1. triclinic ordered CuAs$_{1.5}$P$_{0.5}$ [P$\bar{1}$]: HSE calculated smallest valence-to-conduction band separation at the same k-point 1.31 eV
2. BaMn2N2 [I4/mmm]: r2SCAN, averaged at 300 K mean hole effective mass m$_{h}$* 1.27 m₀
3. hexagonal Cd1 S2 Ta1 [P6$_{3}$/mmc]: r2SCAN+rVV10 net magnetic moment μ 0.00 μB per atom
4. orthorhombic Cl6 Hg4 Ta1 [Ama2]: r2SCAN+rVV10 formation energy -1.05 eV atom⁻¹
5. ThTe2I2 [C2/m]: r2SCAN+D4 net magnetic moment μ 0.00 μB per atom
6. cubic Al3 Mg1 Rh4 [Im$\bar{3}$m]: GGA-PBEsol cell volume per atom 13.4 Å^3/atom
7. cubic La1 O2 Tl1 [Fd$\bar{3}$m]: r²SCAN cell volume per atom 19.0 Å^3/atom
8. SiB3N3H4 [C2]: r2SCAN+rVV10 bulk modulus B$_{0}$ 66 GPa
9. monoclinic Ag1 O3 Ra2 [C2/m]: r²SCAN net magnetic moment μ 0.00 μB per atom
10. ThReBN [P4/nmm]: r²SCAN formation energy -0.98 eV atom⁻¹
11. tetragonal Ba1 H4 Pd2 [I4/mmm]: GGA-PBEsol net magnetic moment μ 0.00 μB per atom
12. KLuO2 [R-3m]: r²SCAN ρ 6.72 g cm⁻³, energy relative to competing phases -166 meV atom⁻¹, atomization energy per atom 5.73 eV atom⁻¹
13. cubic Cs1 I3 In1 [Pm$\bar{3}$m]: r2SCAN+rVV10 formation energy -1.08 eV atom⁻¹
14. hexagonal Pb3 Po1 Zr5 [P6$_{3}$/mcm]: GGA-PBEsol cell volume per atom 23.0 Å^3/atom
15. hexagonal Ca3 Cd3 Pd1 Pt2 [P$\bar{6}$2m]: r²SCAN formation energy -0.75 eV atom⁻¹
16. orthorhombic B3 Ca3 Lu1 O9 [Ama2]: at 0 K, r2SCAN largest linear electro-optic coefficient at constant strain 3.54 pm/V, clamped (n³r)_max 17.9 pm/V, maximum clamped EO figure of merit n³r/ε$_{r}$ (ε$_{r}$ in the field direction) 1.44 pm/V
17. hexagonal H3 N1 Pd1 Ra3 [P6$_{3}$/m]: r²SCAN cell volume per atom 23.1 Å^3/atom
18. TaNCl [P21/m]: r²SCAN formation energy -1.39 eV atom⁻¹
19. orthorhombic Ga1 H4 K1 [Pnma]: r²SCAN scattering efficiency S of the strongest band at Raman shifts from 1800 to 2800 cm⁻¹ 407.1 10⁻⁹ per cm and steradian
20. tetragonal As1 Li1 Mn1 [P4/nmm]: r2SCAN+rVV10, averaged at 300 K mean hole effective mass m$_{h}$* 0.83 m₀
21. hexagonal Al1 Cl3 O3 [P6$_{3}$/m]: r2SCAN+D4 ρ 2.20 g cm⁻³, energy relative to competing phases 270 meV atom⁻¹
22. orthorhombic O3 Rb2 Si1 [Cmcm]: r²SCAN formation energy -2.47 eV atom⁻¹ [measured: O3 Rb2 Si1 (phase not stated): formation enthalpy = -366.38 kcal/mol (298 K)]
23. Li2ZnGa3 [R-3m]: r²SCAN photon-energy span of the hyperbolic band 0.00 eV, CIELAB chroma 1, L* 90, a* (+ red, − green) 0.00, CIE 1976 colour parameter b* -1, smallest eigenvalue of the plasma frequency tensor 5.01 eV
24. tetragonal Ba1 Pt1 Ra7 [I4mm]: anisotropic Eliashberg theory in r2SCAN anisotropic Eliashberg T$_{c}$ (r2SCAN) 0.0 K
25. rhombohedral Ga1 Se3 Si1 [R$\bar{3}$]: derived from a calculation of effective masses (r2SCAN on HSE06+D3's structure, without spin-orbit coupling) r²SCAN mean in-plane hole mass 0.80 m₀
26. KMg4As3 [R-3m], gap: HSE06, wavelength: 589, thickness: 500: PBE with independent particles and HSE06's gap, where absorption reaches 1 per μm photon energy at α = 1 × 10⁴ cm⁻¹ 1.51 eV
27. orthorhombic ordered Zr$_{0.25}$Ti$_{0.75}$H [Pmmm]: r²SCAN net magnetic moment μ 0.00 μB per atom
28. B32 LiZn: r²SCAN bulk modulus B$_{0}$ 48 GPa
29. orthorhombic C4 Rh1 Sc3 [Immm]: r2SCAN+rVV10 solar absorptance α$_{s}$ (flat surface) 55 %, −ε$_{1}$/ε$_{2}$ at 633 nm 0.00, reflectance (633 nm) 42 %, difference in %R between polarizations (λ = 633 nm) 23 points
30. CsHgI3 [Pmm2]: r2SCAN+rVV10 ρ 5.55 g cm⁻³, energy relative to competing phases 2 meV atom⁻¹, atomization energy per atom 2.11 eV atom⁻¹
31. cubic Hg2 La1 Lu1 [Fm$\bar{3}$m]: GGA-PBE formation energy -0.46 eV atom⁻¹
32. rhombohedral Li2 O6 Ta1 V1 [R3]: HSE formation energy -2.54 eV atom⁻¹